Within r2SCAN+rVV10 on rescaled rev-vdW-DF2 geometries, interstitial F in the subsurface of Co/Si-terminated CoSi2(110) (weakest-bound of 8 F_ads per cell (9.9 nm⁻²) taken to its lowest-energy site with depth between 2.15 and 4.3 Å, the rest remaining F_ads) (remark: the same calculation in rev-vdW-DF2 missed its lab check on pure metals; the layer reconstructs the surface, and other reconstructions may be lower; a host atom moved far off its site; reference state: metastable, as a structure with a displaced host atom lies lower) is found to have an energy referenced to fluorine adsorbed on the surface of 3.05 eV.

subsurface interstitial F under the Si/Ti-terminated C54-TiSi2(131) surface (axes a < b < c, the most weakly bound atom of an adsorbed layer of 5.4 F atoms/nm² (4 per cell), with the others left on the surface, most stable site up to 2.15 Å deep) was studied in r2SCAN+rVV10 on rescaled rev-vdW-DF2 geometries (remark: the same calculation in rev-vdW-DF2 missed its lab check on pure metals), where its energy referenced to fluorine adsorbed on the surface equals 2.42 eV.

subsurface interstitial F under the Al-terminated γ-TiAl(110) surface (indices of the four-atom cell, the most weakly bound atom of an adsorbed layer of 10.2 F atoms/nm² (7 per cell), with the others left on the surface, most stable site up to 2.15 Å deep) was studied in RPBE on rescaled rev-vdW-DF2 geometries (remark: the same calculation in rev-vdW-DF2 missed its lab check on pure metals; metastable, as a structure with another adatom moved lies lower), where its energy referenced to fluorine adsorbed on the surface equals 2.55 eV.

subsurface fluorine occupying an interstitial position in Si-terminated TaSi2(10-12) (weakest-bound F at 4.9 atoms/nm² (5/cell), most stable subsurface site at depth ≤ 2.15 Å, others still adsorbed) was studied in BEEF-vdW on rescaled rev-vdW-DF2 geometries (remark: the same calculation in rev-vdW-DF2 missed its lab check on pure metals; a host atom moved far off its site), where its energy referenced to fluorine adsorbed on the surface equals 3.57 eV.

Within BEEF-vdW on rescaled rev-vdW-DF2 geometries, subsurface interstitial F under the Si-terminated NiSi2(111) surface (the most weakly bound atom of an adsorbed layer of 5.9 F atoms/nm² (3 per cell), with the others left on the surface, most stable site up to 2.58 Å deep) (remark: the same calculation in rev-vdW-DF2 missed its lab check on pure metals) is found to have an energy referenced to fluorine adsorbed on the surface of 3.23 eV.

Within r2SCAN+rVV10 on rescaled rev-vdW-DF2 geometries, subsurface fluorine occupying an interstitial position in Sc-terminated ScSi(010) (axes c < a < b, the most weakly bound atom of an adsorbed layer of 10.3 F atoms/nm² (6 per cell), with the others left on the surface, most stable site 2.15 to 4.3 Å deep) (remark: the same calculation in rev-vdW-DF2 missed its lab check on pure metals) is found to have an energy referenced to fluorine adsorbed on the surface of 1.07 eV.

Within BEEF-vdW on rescaled rev-vdW-DF2 geometries, ε-TaN(10-11), N termination, with F in a subsurface interstitial site (weakest-bound F at 9.5 atoms/nm² (8/cell), most stable subsurface site at depth ≤ 2.15 Å, others still adsorbed) (remark: the same calculation in rev-vdW-DF2 missed its lab check on pure metals; metastable, as a structure with another adatom moved lies lower) is found to have an energy referenced to fluorine adsorbed on the surface of 2.89 eV.

interstitial fluorine in the subsurface region of stepped Mo(321) (weakest-bound F at 10.8 atoms/nm² (6/cell), most stable subsurface site at depth ≤ 2.15 Å, others still adsorbed) was studied in r2SCAN+rVV10 on rescaled rev-vdW-DF2 geometries (remark: the same calculation in rev-vdW-DF2 missed its lab check on pure metals), where its energy referenced to fluorine adsorbed on the surface equals 4.94 eV.

subsurface fluorine occupying an interstitial position in Al-terminated NiAl(100) (weakest-bound of 3 F_ads per cell (4.5 nm⁻²) taken to its lowest-energy site with depth between 2.15 and 4.3 Å, the rest remaining F_ads) was studied in rev-vdW-DF2 (remark: this method missed its lab check on pure metals; reference state: metastable, as a structure with another adatom moved lies lower), where its energy referenced to fluorine adsorbed on the surface equals 4.58 eV.